DFT results

We ran r²SCAN+rVV10 on orthorhombic ZrGeTe3 in No. 62 and found that its enthalpy of formation is -0.6 eV atom⁻¹.
When triclinic TaSb3O7 in No. 1 is calculated with r²SCAN+rVV10, the net magnetic moment μ is 0.0 Bohr magnetons per atom.
We ran r2SCAN on CaGa4 in I4/mmm and found that its root mean square Fermi velocity is 10.48 10⁵ m/s, its unscreened plasma frequency along a is 5.75 eV, its plasma frequency along the b axis is 5.75 eV and its unscreened plasma frequency along c is 2.94 eV.
When the monoclinic dinitrogen tetroxide(011) surface in No. 14 is calculated with r²SCAN+rVV10, the surface energy per unit area is 0.1 J m⁻².